Calculated properties

Sr3CdTa8O24 (P-31m) / HSE06 / theoretical band gap with spin-orbit coupling 5.56 eV / density 7.24 g/cm³ / energy above competing phases 17 meV/atom
Ra2SiS4 (Pnma) / r2SCANh / theoretical band gap with spin-orbit coupling 4.30 eV
orthorhombic Bi2CuO2Br3 (No. 63), gap: HSE06, wavelength: 589, thickness: 500 / HSE06 (with r2SCAN's spin-orbit coupling added) / theoretical band gap with spin-orbit coupling 1.14 eV / theoretical excess of the least direct gap over the band gap with spin-orbit coupling 0.56 eV
RbAcS2 (P63/mmc) / HSE06 / theoretical band gap with spin-orbit coupling 3.77 eV / energy above competing phases 6 meV/atom